[PET-OMat-S (machine-learned potential)] Ag₂NiSn (#129): shear modulus (VRH average) = 17.90 GPa, Young's modulus (Voigt–Reuss–Hill average) = 50.37 GPa, stiffness matrix element C11 = 133.8 GPa, stiffness matrix element C12 = 55.75 GPa, stiffness matrix element C13 = 87.96 GPa, stiffness matrix element C33 = 90.08 GPa
[GGA-PBE] Mo₅Ta (#65), (010) slab, 13.5 Å film: average distance from each atom to its closest neighbor = 2.707 Å, film thickness measured between the outermost atomic centers = 11.23 Å, shortest interatomic distance d_min = 2.652 Å
[r²SCAN] LaAl2Ge2 (P-3m1), (11-20) surface, 6.5 Å film: work function Φ = 3.64 eV
[GGA-PBEsol] Hg₂PbSn (#65) (remark: doubtful: the cell and its end members may not have kept one structure): alloy formation enthalpy from the C2/m parent compounds Pb₃Sn and Hg₃Sn = 3.098 meV/atom
[PW91] Co₄Fe₃Ni₅ (#25): density of states within about 0.4 eV of the Fermi energy = 0.868 states/eV per atom, spin polarization near EF = -43.07 %, maximum local spin moment = 2.758 Bohr magnetons
[LDA] ordered Ge₀.₁Si₀.₉ (#8), neutral point defect V_{Si} (site 7 of 9), 30-atom cell (remark: doubtful): total magnetization of the cell = 0.121 Bohr magnetons, maximum local spin moment = 0.015 Bohr magnetons
[GGA-PBE] ordered BeSe₀.₅S₀.₅ (#115): static relative permittivity = 7.6
[GGA-PBEsol] Mn3Sn (P63/mmc), (0001) surface, 8.5 Å film: density of states within about 0.2 eV of the Fermi energy = 1.127 states/eV per atom, spin polarization near EF = -5.09 %, maximum local spin moment = 2.701 Bohr magnetons
[r²SCAN] B₄Fe₂Mo (#71), (001) slab, 6.3 Å film: density of states within about 0.2 eV of the Fermi energy = 0.328 states/eV per atom, spin polarization near EF = -29.82 %, maximum local spin moment = 2.130 Bohr magnetons
[PBEsol+D3(BJ)+SOC] β-GaSe (P63/mmc), sheet, 4 layers: E_vac − E_CBM = 4.15 eV; vs expt.: GaSe (phase not stated): electron affinity 3.35 eV
[GGA-PBE] Li4PdCdIn2 (R3m): length of lattice vector a = 4.652 Å, lattice parameter c = 23.00 Å
[PBEsol+D3(BJ)] GaAlInP3 (P3m1), (11-20) surface, 5.9 Å film (remark: doubtful: it includes the strain energy of another functional's geometry): surface energy = 1.11 J/m²
[PBE+D3] ordered AlTe₀.₂₅Se₀.₅S₀.₂₅ (#156), neutral point defect V_{S}, 32-atom cell, from the pure elements (remark: doubtful: it includes the strain energy of another functional's geometry): formation energy E_f = 3.98 eV
[GGA-PBE] LaSb₂Y (#166), (112̄0) slab, 4.5 Å film: surface energy = 0.81 J/m²
[GGA-PBEsol] Cl₈Li₆Mg (#139), point defect Co_{Li}, 1 in 12: length of lattice vector a = 7.162 Å, lattice parameter c = 10.12 Å, average bond length at the dopant site (6 nearest neighbors) = 2.476 Å, relative variation of the volume per atom = -1.169 %
[GGA-PBE] antifluorite Li₂Se, point defect I_{Se}, 1 in 16 (remark: doubtful): total magnetization of the cell = 0.185 Bohr magnetons, maximum local spin moment = 0.002 Bohr magnetons
[PBE+D3(BJ)] Hf₂Se₃Te₃Zr (#8), point defect As_{Te} (next to 3 Hf), 11.1% As (remark: doubtful: the average over energy may be far from the value at the Fermi level itself, and can even change the other way): density of states within about 0.4 eV of the Fermi energy = 0.241 states/eV per atom
[PBE+D3(BJ)] MoSe₃TaTe (#156), point defect Bi_{Te}, 1 in 4: density of states within about 0.4 eV of the Fermi energy = 0.363 states/eV per atom
[vdW-DF-C09] Ge₂SbScSe₅ (#156), two-dimensional (2D) nanosheet, 1 layer (remark: doubtful): E_vac − E_CBM = 4.15 eV
[GGA-PBE] NbScSi₂Te₈ (#8), neutral point defect V_{Si} (next to 1 Nb and 3 Te), 36-atom cell, from the pure elements (remark: doubtful: it includes the strain energy of another functional's geometry): formation energy E_f = 1.18 eV
[GGA-PBEsol] CaMgSi (#187), (112̄0) slab, 6.9 Å film: density of states within about 0.2 eV of the Fermi energy = 0.725 states/eV per atom
[GGA-PBE] CuW (#67), (001) slab, 8.0 Å film (remark: doubtful: it includes the strain energy of another functional's geometry): surface energy = 3.61 J/m²
[SCAN] As₃Cd₄Rb (#12) (remark: doubtful): density of states within about 0.4 eV of the Fermi energy = 0.053 states/eV per atom
[GGA-PBEsol] wolframite-type MnMoO₄ (#13), point defect W_{Mo}, 1 in 4: length of lattice vector a = 4.662 Å, b lattice parameter = 5.643 Å, lattice parameter c = 4.938 Å, average bond length at the dopant site (6 nearest neighbors) = 1.946 Å, relative variation of the volume per atom = 0.764 %